First-principles data

* reaction HfOF2(g) + e⁻ → HfF2(g) + O⁻(g): r²SCAN-D4//ωB97X-D3(BJ) (remark: not checked against measurements; the spin-orbit correction may lower a closed shell slightly too much) thermochemical reaction threshold ΔE(0 K) 5.61 eV
* appearance of I⁺ from gaseous TaI4 under electron impact (co-products: TaI3 + 2 e⁻): ωB97M-V//ωB97X-D3(BJ) (remark: not checked against measurements; includes a large, rough spin-orbit shift; a ground state's spin is unsure) thermochemical reaction threshold ΔE(0 K) 13.29 eV
* gas-phase ion-pair formation e⁻ + MeC≡CMe → CH3CCCH2⁺ + H⁻ + e⁻, parent molecule: 2-butyne: CCSD(T)//ωB97X-D3(BJ) (remark: not checked against measurements) thermochemical reaction threshold ΔE(0 K) 11.05 eV
* gas-phase dissociative electron attachment e⁻ + P(OMe) → P + OCH3⁻: r²SCAN-D4//ωB97X-D3(BJ) (remark: not checked against measurements) thermochemical reaction threshold ΔE(0 K) 1.80 eV
* gas-phase DI channel e⁻ + WClBr3 → 2e⁻ + WBr3⁺ + Cl: r²SCAN-D4//ωB97X-D3(BJ) (remark: not checked against measurements; a ground state's spin is unsure) thermochemical reaction threshold ΔE(0 K) 11.87 eV
* gas-phase dissociative ionization e⁻ + BCl3(OMe2) → BCl2(OMe2) + Cl⁺ + 2 e⁻: ωB97M-V//ωB97X-D3(BJ) (remark: not checked against measurements) thermochemical reaction threshold ΔE(0 K) 18.04 eV
* reaction SnOBr2(g) + e⁻ → SnOBr(g) + Br⁻(g): B2GP-PLYP-D3(BJ)//ωB97X-D3(BJ) (remark: not checked against measurements) thermochemical reaction threshold ΔE(0 K) -0.77 eV
* the gas-phase dissociative ionization e⁻ + SnEt → Sn + C2H5⁺ + 2 e⁻: r²SCAN-D4//ωB97X-D3(BJ) (remark: not checked against measurements; an atom's spin-orbit lowering may be too small) thermochemical reaction threshold ΔE(0 K) 10.16 eV
* electron-impact ion-pair formation from gas-phase SnCl2(NH2) giving SnCl(NH2)⁺ and Cl⁻: ωB97M-V//ωB97X-D3(BJ) (remark: not checked against measurements) thermochemical reaction threshold ΔE(0 K) 7.38 eV
* neutral loss of NCO on electron ionization of gaseous Se(NCO)2 (products: Se(NCO)⁺ + NCO + 2 e⁻): ωB97M-V//ωB97X-D3(BJ) (remark: not checked against measurements) thermochemical reaction threshold ΔE(0 K) 11.49 eV
* gas-phase dissociative electron attachment e⁻ + Zr(tBu)Cl3 → Zr(tBu)Cl2⁻ (rearranged) + Cl: r²SCAN-D4//ωB97X-D3(BJ) (remark: not checked against measurements; a ground state's spin is unsure) thermochemical reaction threshold ΔE(0 K) 4.23 eV
* gas-phase dissociative electron attachment e⁻ + MoCp2(OH) → MoCp2⁻ + OH: B2GP-PLYP-D3(BJ)//ωB97X-D3(BJ) (remark: not checked against measurements) thermochemical reaction threshold ΔE(0 K) 2.47 eV
* electron-impact ion-pair formation from gas-phase SeI3 giving SeI2⁺ and I⁻: B2GP-PLYP-D3(BJ)//ωB97X-D3(BJ) (remark: not checked against measurements) thermochemical reaction threshold ΔE(0 K) 5.90 eV
* I atom elimination from SnBrI2 upon gas-phase electron capture to leave the SnBrI⁻ anion: PBE0-D3(BJ)//ωB97X-D3(BJ) (remark: not checked against measurements) thermochemical reaction threshold ΔE(0 K) -0.75 eV
* O atom elimination from SiH3OO upon gas-phase electron capture to leave the SiH3O⁻ anion, parent molecule: silylperoxyl radical: CCSD(T)//ωB97X-D3(BJ) (remark: not checked against measurements) thermochemical reaction threshold ΔE(0 K) -0.68 eV
* gas-phase dissociative attachment (e + Mo(CO)4(PF3) → CO + Mo(CO)3(PF3)⁻): r²SCAN-D4//ωB97X-D3(BJ) (remark: not checked against measurements) thermochemical reaction threshold ΔE(0 K) -0.20 eV